Computed values

| formula | symmetry | method | result |
|---|---|---|---|
| NaBa4CuO4(CO3)2 | I-42m | DFT (r2SCAN) | refractive index n$_⊥$ for polarisation normal to c 1.893; n (E ∥ c) 1.825 |
| RbOH | Cmc21 | DFT (r2SCAN) | refractive index for light polarized along the a axis 1.572; refractive index for light polarized along the b axis 1.571; n (E ∥ c) 1.577 |
| rhombohedral MgSnO$_3$ | R3c, no. 161 | DFT (r2SCAN) | refractive index n$_⊥$ for polarisation normal to c 1.937; n (E ∥ c) 1.931 |
| ZnAl2Te2Se2 | P1 | DFT (r2SCAN) | n for E ∥ (θ = 83° from z, φ = 179° from x) 2.543; n for E ∥ (θ = 54° from z, φ = 85° from x) 2.557; n for E ∥ (θ = 37° from z, φ = −82° from x) 2.603 |